Simulation summary

| Crystal | Symmetry | experimental value | Functional | Shear modulus [GPa] | Young's modulus [GPa] |
|---|---|---|---|---|---|
| chalcopyrite ZnSnAs2 | I-42d | Young's modulus = 98 GPa | r2SCAN+rVV10 | 36 | 90 |
| Co1 Fe4 O8 Zn1 | F-43m, cubic | Co0.5Zn0.5Fe2O4 (alloy, Fd-3m): Young's modulus = 164 GPa (polycrystal, sintered, measured density 5.19 g/cm3) | r2SCAN+U | 74 | 195 |
| As1 Be1 Zr2 | P2_1/m, monoclinic | - | r2SCAN meta-GGA | 95 | 233 |
| Al1 Gd3 O1 | Pm-3m, cubic | - | r2SCAN meta-GGA | 51 | 128 |